formula & case & theory & remark & result \\
\hline
one added water molecule (whole or as two hydroxyls) in amorphous Ga-Zn oxide (Ga:Zn = 2:1) & at a site beside a void where it rests at charge 0 as two hydroxyls, with O bonded to Ga at 1.87 Å, Zn at 2.12 Å, and O bonded to Ga at 1.92 Å, Zn at 2.05 Å, Zn at 2.16 Å, Fermi level at the conduction band minimum, against water vapour & HSE06 hybrid DFT & a learned potential made the glass; not checked against measurements, and a related check on crystals missed; without dispersion; one site in one model; includes a lasting rearrangement of the glass & formation energy (charge 0) -0.85 eV \\
N on O's site in amorphous In-Ga-Zn oxide (In:Ga:Zn = 2:3:1) & mean over sites, Fermi level at the conduction band minimum, against ½N2 and ½O2 & HSE06 hybrid DFT & a learned potential made the glass; not checked against measurements, and a related check on crystals missed; a single hole may be bound too weakly & formation energy (charge 0) 4.74 eV \\
one added water molecule (whole or as two hydroxyls) in amorphous In-Ga-Zn oxide (In:Ga:Zn = 1:3:2) & at a site beside a void where it rests at charge 0 as two hydroxyls, with O bonded to Ga at 1.81 Å, Zn at 1.97 Å, and O bonded to Ga at 1.91 Å, Ga at 2.05 Å, Zn at 2.24 Å, Fermi level at the conduction band minimum, against water vapour & r2SCAN meta-GGA & a learned potential made the glass; not checked against measurements, and a related check on crystals missed; without dispersion; one site in one model & formation energy (charge 0) -0.89 eV \\
SiH$_{3}$SiH$_{2}$SiH$_{2}$ on Si-terminated TaSi$_{2}$(10-12) & - & rev-vdW-DF2 & this method missed its lab check; some starts fell apart, so it may be short-lived & formation energy (against SiH4(g) and H2(g)) -1.63 eV \\
CH$_{2}$CH on Si-terminated tetragonal WSi$_{2}$(112) & - & r²SCAN+rVV10//rev-vdW-DF2 & the same calculation in rev-vdW-DF2 missed its lab check & formation energy (against CH4(g) and H2(g)) 1.79 eV \\
CH$_{2}$NC on the mixed cobalt/silicon-terminated CoSi (100) surface & - & RPBE//rev-vdW-DF2 & the same calculation in rev-vdW-DF2 missed its lab check & formation energy (against CH4(g), NH3(g) and H2(g)) 3.99 eV \\
SiH$_{2}$CH$_{3}$(ads) on Co(0001) & - & r²SCAN+rVV10//rev-vdW-DF2 & the same calculation in rev-vdW-DF2 missed its lab check & formation energy (against CH4(g), SiH4(g) and H2(g)) -1.52 eV \\
a Si vacancy near the interface of SiO2 on Si(110) & 4.7 Å into the Si from interface 1, at a site bonded to 4 Si, Fermi level at the VBM of Si, against Si & HISS & one site in one model; a nearby site is lower; a lower state of another sort isn't counted; not checked against measurements & formation energy (charge +2) 4.55 eV; formation energy (charge +1) 4.42 eV \\
CHCCHC(ads) on Rh(111) & - & r²SCAN+rVV10//rev-vdW-DF2 & the same calculation in rev-vdW-DF2 missed its lab check; the slab's lower magnetic state isn't used & formation energy (against CH4(g) and H2(g)) 4.73 eV \\
Ta(CH$_{3}$C(CH$_{2}$)CH$_{3}$)Cl$_{4}$ on Al-terminated Al$_{3}$Ta(110) & - & r²SCAN+rVV10//rev-vdW-DF2 & the same calculation in rev-vdW-DF2 missed its lab check; some starts fell apart, so it may be short-lived & formation energy (against Ta(s), CH4(g), HCl(g) and H2(g)) -1.92 eV \\
MoO2(CH3)Br adsorbed on Mo(321) & - & RPBE//rev-vdW-DF2 & the same calculation in rev-vdW-DF2 missed its lab check; some starts fell apart, so it may be short-lived & formation energy (against Mo(s), HBr(g), CH4(g), H2O(g) and H2(g)) -2.90 eV \\
O at an interstitial site in amorphous In-Zn oxide (In:Zn = 1:5 at. ratio) & at a site where it rests at charge 0 as a peroxide ion, with O bonded to In at 2.19 Å, Zn at 2.32 Å, and O bonded to Zn at 1.99 Å, Zn at 2.02 Å, In at 2.34 Å, Fermi level at the conduction band minimum, against ½O2 & r2SCAN meta-GGA & a learned potential made the glass; not checked against measurements, and a related check on crystals missed; one site in one model & formation energy (charge -2) -1.10 eV \\
chlorine incorporated in place of oxygen in an amorphous InGaZnO$_{4}$ network quenched at 270 kelvin per picosecond & at an O site originally bonded to Ga at 1.84 Å, Zn at 2.05 Å, In at 2.14 Å, Zn at 2.18 Å, Fermi level at the conduction band minimum, against ½Cl2 and ½O2 & r2SCAN meta-GGA & a learned potential made the glass; not checked against measurements; one site in one model; in a larger cell the conduction band may take its electrons & formation energy (charge -1) 3.70 eV \\
CHCHCH(O)CHCCC(ads) on Ru(10-11) & - & r²SCAN+rVV10//rev-vdW-DF2 & the same calculation in rev-vdW-DF2 missed its lab check & formation energy (against CH4(g), H2O(g) and H2(g)) 7.58 eV \\
N on O's site in amorphous In-Ga-Zn oxide (In:Ga:Zn = 3:2:1) & at an O site originally bonded to Ga at 1.88 Å, Zn at 1.98 Å, In at 2.36 Å, In at 2.58 Å, Fermi level at the conduction band minimum, against ½N2 and ½O2 & HSE06 hybrid DFT & a learned potential made the glass; not checked against measurements, and a related check on crystals missed; a single hole may be bound too weakly; one site in one model & formation energy (charge 0) 4.42 eV \\
O_i in a-In-Ga-Zn-O (In:Ga:Zn = 1:4:1) & at a site where it rests at charge 0 as a peroxide ion, with O bonded to In at 2.19 Å, In at 2.19 Å, and O bonded to Ga at 1.87 Å, In at 2.27 Å, Fermi level at the conduction band minimum, against ½O2 & HSE06 (relaxed in HSE06) & a learned potential made the glass; not checked against measurements, and a related check on crystals missed; one site in one model; includes a lasting rearrangement of the glass & formation energy (charge -2) -2.43 eV \\